Computed values

Within DFT (r2SCAN), Ru₂OsGa₃Al₃ [P4/nmm] is found to have a shear modulus of 133 GPa and a Young's modulus of 323 GPa.

NaIrSe2 [R-3m] (temperature: 300) was studied in Boltzmann equation in PET-MAD, on a structure that the potential relaxed and DFT didn't, where its mean lattice thermal conductivity at 300 K by the Boltzmann equation in a learned potential equals 5.03 W/(m K), its lattice thermal conductivity in its best direction at 300 K by the Boltzmann equation in a learned potential equals 6.78 W/(m K), its lattice thermal conductivity in its worst direction at 300 K by the Boltzmann equation in a learned potential equals 1.51 W/(m K), its ratio of the best direction's lattice thermal conductivity to the worst's at 300 K by the Boltzmann equation in a learned potential equals 4.50, its mean lattice thermal conductivity with one isotope of each element at 300 K by the Boltzmann equation in a learned potential equals 5.07 W/(m K) and its mean width of the phonons, as a share of their frequency, at 300 K by the Boltzmann equation in a learned potential equals 2.02 %.

Within r2SCAN+rVV10, GeS2 [P42/nmc] is found to have a shear modulus of 19 GPa and a Young's modulus of 49 GPa. In the lab, GeS2 (amorphous) shows a shear modulus of 8.9 GPa and a Young's modulus of 20 GPa.

ordered Hf₀.₅Ti₂.₅N₂ [C2/m] was studied in DFT (r2SCAN), where its density equals 6.68 g/cm³, its energy above competing phases equals 78 meV/atom, its cohesive energy equals 6.49 eV/atom and its states at Fermi level equals 0.51 per eV per atom.

Within r2SCAN+rVV10, Ge5AsTe4 [I4/mmm] is found to have a ratio of the second-greatest to the greatest of the three principal plasma energies of 1, a share of sunlight that a flat surface absorbs of 25 %, a transmittance of daylight through a film 200 nm thick of 0.00 %, a plasmonic quality −ε1/ε2 at 555 nm of 0.87, a reflectance at 555 nm of 78 % and a contrast of the reflectance between polarisations at 555 nm of 4 points.

HgCdAsBr [P2/m] was studied in r2SCAN+rVV10, where its energy above competing phases equals 27 meV/atom.

Within AMSET without the carriers' screening of phonons (r2SCAN's bands fitted to HSE06's, with spin-orbit coupling), ZnSb₂ [P4₁2₁2] (temperature: 900, bands: hse06, carriers: electrons, doping: 19) is found to have a rate at which polar phonons scatter electrons in the pure crystal at 900 K of 20.4 per ps and a Seebeck coefficient with 10¹⁹ electrons per cm³ at 900 K by AMSET of -513 μV/K.

K₃AgAl₄O₈(2 0 1) [P2₁] was studied in r2SCAN+rVV10, where its ionization potential equals 3.67 eV.

Sn₂S [Imma] was studied in DFT (r2SCAN), where its magnetic moment equals 0.00 μB/atom.

lithium azide [Immm] was studied in a learned potential, on a structure that the potential relaxed and DFT didn't, where its volume by a learned potential, on a structure that it relaxed and DFT didn't equals 12.43 Å³ per atom, its formation energy by a learned potential, on a structure that it relaxed and DFT didn't equals 0.051 eV per atom and its energy above rivals by a learned potential, on a structure that it relaxed and DFT didn't equals 212 meV per atom. In the lab, LiN3 (C2/m) shows a formation enthalpy of 2.6 kcal/mol (298 K).

ordered BeGe₀.₅Si₀.₅N₂ [Pmn2₁] was studied in evGW0 from r2SCAN, where its least direct gap by evGW0 equals 6.71 eV.

PbMnO3 [P63mc] was studied in r2SCAN+U, where its largest atomic moment equals 2.53 μB, its magnetisation equals 0.00 T and its lead of parallel spins over the best other order equals -48 meV per magnetic atom.

Ag3Cu3V2Te8 [R3m] was studied in DFT (r2SCAN), where its volume equals 28.9 Å³/atom.

Within DFT (r2SCAN), Ti₆V₄Fe₁₉Si₁₁ [P-4] is found to have a volume of 11.4 Å³/atom.

Zn₄In₂As₃I₅ [Pmm2] was studied in an optimally tuned hybrid with spin-orbit coupling, where its calculated band gap equals 1.42 eV.

Ag₃Hg₂AsI₄ [I-4m2] (temperature: 600) was studied in PET-MAD, anharmonic (SCPH), on a structure that the potential relaxed and DFT didn't, where its lowest static frequency in the superlattice at 600 K by SCPH in a learned potential equals 5 cm⁻¹, its static frequency of the softest mode that doubles the cell at 600 K by SCPH in a learned potential equals 9 cm⁻¹, its static frequency of the lowest optical mode at Γ at 600 K by SCPH in a learned potential equals 15 cm⁻¹, its static frequency of the lowest optical mode at Γ, if it's polar, at 600 K by SCPH in a learned potential equals 15 cm⁻¹, its anharmonicity σ, with zero-point motion, at 600 K by SCPH in a learned potential equals 0.53 and its volume at 600 K by SCPH in a learned potential equals 35.96 Å³ per atom.